DFT results

Compound & Symmetry & Functional & Remark & Alloy formation enthalpy from the P4/mmm parent compounds WFe$_3$Si$_2$ and MoFe$_3$Si$_2$ [meV/atom] \\
\hline
MoWFe$_6$Si$_4$ & I4/mmm & AM05 & doubtful: it includes the strain energy of another functional's geometry & -0.430 \\